{"compound": "LiZrIrSn", "space_group": "F-43m", "method": "PET-OMAD-S (machine-learned potential)", "remark": "without LO-TO splitting", "highest zone-center phonon [cm-1]": 368}
{"compound": "Ti2MoAu", "space_group": "P4/mmm", "method": "PET-OMAD-S (machine-learned potential)", "lowest optical phonon at the zone centre (negative if imaginary) [cm⁻¹]": 118.2}
{"compound": "CaAlNi4 intermetallic", "space_group": "F-43m", "system": "at the lattice parameters of CaMgNi4", "method": "r²SCAN", "density of states within about 0.2 eV of the Fermi level [states/eV per atom]": 0.729}
{"compound": "Hf2GeN4", "space_group": "I-42d", "system": "+2.4% uniaxial strain parallel to [001]", "method": "BEEF-vdW", "energy relative to the unstrained cell [meV/atom]": 4.519, "uniaxial stress, positive in tension [GPa]": 4.615}
{"compound": "GaAlBAs3", "space_group": "Imm2", "method": "LDA", "bulk modulus [GPa]": 89}
{"compound": "CdIn4P4Se", "space_group": "R3m", "system": "+3.6% shear, axes [1-100] and [11-20]", "method": "HSE", "calculated smallest direct gap [eV]": 1.101, "energy relative to the unstrained cell [meV/atom]": 3.718, "shear stress [GPa]": 1.258}
{"compound": "Ta10MoW intermetallic", "space_group": "C2/m", "system": "(001) plane strained biaxially by +1.5%", "method": "GGA-PBEsol", "volume [Å³/atom]": 17.4}
{"compound": "hafnium tantalum tungsten carbide (Hf2TaWC4)", "space_group": "I4/mmm", "method": "r²SCAN", "density of states within about 0.2 eV of the Fermi level [states/eV per atom]": 0.265}
{"compound": "ZnPSe2S", "space_group": "P-1", "method": "MACE-MPA-0+D3(BJ) (machine-learned potential)", "lowest optical phonon at the zone centre (negative if imaginary) [cm⁻¹]": 52.95}
{"compound": "TiMoCSi", "space_group": "Pmm2", "method": "vdW-DF2", "volume [Å³/atom]": 14.3}
{"compound": "ditantalum silicide", "space_group": "I4/mcm", "system": "(001) plane strained biaxially by +1.5%", "method": "GGA-PBEsol", "density of states within about 0.2 eV of the Fermi level [states/eV per atom]": 0.561, "energy relative to the unstrained cell [meV/atom]": 8.727, "mean in-plane stress, positive in tension [GPa]": 6.008}
{"compound": "lanthanum nickel copper germanide (La2NiCuGe2)", "space_group": "P-6m2", "method": "GGA-PBEsol", "remark": "without LO-TO splitting", "highest zone-center phonon [cm-1]": 233}